DFT results

ReLi2Cl6 in R-3 by r²SCAN+rVV10 (remark: not the ground state) → E$_{form}$ -1.45 eV/atom
W2IrAg in Pmm2 by PBE → E$_{form}$ 0.24 eV/atom
Ba3Ti2SnO9 in Pmm2 by SevenNet-0 (machine-learned potential) → E$_{form}$ -2.84 eV/atom
monoclinic S1 Se1 Te6 Ti2 W2 in Pm by LDA → E$_{form}$ -0.46 eV/atom
KLiS in P63/mmc by PET-OMAD-S+D3(BJ) (machine-learned potential) → E$_{form}$ -1.34 eV/atom
monoclinic C2 Ge1 Si5 in Cm by MACE-MPA-0 (machine-learned potential) → E$_{form}$ 0.33 eV/atom
Sn2SSe in Amm2 by LDA (remark: doubtful: it includes the strain energy of another functional's geometry) → E$_{form}$ -0.47 eV/atom
hexagonal intermetallic AuCu$_{2}$Sn in P-6m2 by LDA → E$_{form}$ 0.08 eV/atom
rhombohedral strontium aluminum zirconium oxide SrAl$_{2}$ZrO$_{6}$ in R32 by PBEsol (remark: doubtful: it includes the strain energy of another functional's geometry) → E$_{form}$ -3.09 eV/atom
rhombohedral C1 In1 Nb1 S1 in R3m by PBEsol → E$_{form}$ -0.19 eV/atom
tetragonal Ca1 O2 Se1 Zr1 in P4/mmm by PBE → E$_{form}$ -2.50 eV/atom
rhombohedral scandium iron boride ScFe$_{12}$B$_{6}$ in R-3m by PBE → E$_{form}$ -0.26 eV/atom
rhombohedral indium aluminum phosphide In$_{4}$AlP$_{5}$ in R3m by PBE → E$_{form}$ -0.29 eV/atom
orthorhombic strontium lead titanium oxide SrPbTi$_{2}$O$_{6}$ in Imm2 by r2SCAN → E$_{form}$ -3.00 eV/atom
tetragonal lead titanium oxide in P4mm by r2SCAN → E$_{form}$ -2.58 eV/atom [measured: formation enthalpy -1145.2 kJ/mol (tetragonal, 298 K)]
Cs$_{2}$AgInI$_{6}$ double perovskite by PBE → E$_{form}$ -0.99 eV/atom
CdSnSbCl in Amm2 by PBEsol → E$_{form}$ -0.25 eV/atom
rhombohedral Ge1 Mg2 O6 Sn1 in R3 by RPBE (remark: doubtful: it includes the strain energy of another functional's geometry) → E$_{form}$ -1.87 eV/atom
orthorhombic Ge1 Si1 V2 in Pmmm by PBE → E$_{form}$ -0.19 eV/atom
trigonal Ge1 Si5 in P3m1 by PBE → E$_{form}$ 0.01 eV/atom
ZrTiSi2 in Pmm2 by PBE → E$_{form}$ -0.51 eV/atom
tetragonal Bi1 O6 P1 Pb2 in P4/mmm by r2SCAN (remark: doubtful: it includes the strain energy of another functional's geometry) → E$_{form}$ -1.08 eV/atom
hexagonal Bi2 O9 Si3 in P6$_{3}$/m by MACE-MPA-0+D3(BJ) (machine-learned potential) → E$_{form}$ -2.49 eV/atom
tetragonal ruthenium germanide Ru$_{2}$Ge$_{3}$ in I4/mmm by LDA (remark: doubtful: it includes the strain energy of another functional's geometry) → E$_{form}$ -0.05 eV/atom
orthorhombic lead zirconium niobium oxide Pb$_{2}$ZrNbO$_{6}$ in Pmm2 by PBE → E$_{form}$ -2.24 eV/atom
rhombohedral zirconium titanium nitride ZrTiN$_{2}$ in R-3m by LDA (remark: doubtful: it includes the strain energy of another functional's geometry) → E$_{form}$ -2.14 eV/atom
trigonal cesium platinum carbide Cs$_{2}$PtC$_{2}$ in P-3m1 by MS2 → E$_{form}$ -0.01 eV/atom
trigonal calcium titanium molybdenum oxide CaTiMoO$_{6}$ in P312 by PBEsol → E$_{form}$ -2.73 eV/atom
monoclinic intermetallic Au$_{2}$CuSn$_{3}$ in C2/m by SCAN (remark: doubtful: it includes the strain energy of another functional's geometry) → E$_{form}$ -0.15 eV/atom
orthorhombic potassium zinc antimonide K$_{4}$ZnSb$_{2}$ in C222$_{1}$ by PBE (remark: doubtful: it includes the strain energy of another functional's geometry) → E$_{form}$ -0.43 eV/atom
trigonal C5 Ge3 Hf4 Pb4 in P3m1 by LDA (remark: doubtful: it includes the strain energy of another functional's geometry) → E$_{form}$ 0.68 eV/atom
cubic strontium zirconium titanium oxide Sr$_{2}$ZrTiO$_{6}$ in Fm-3m by PBE → E$_{form}$ -3.30 eV/atom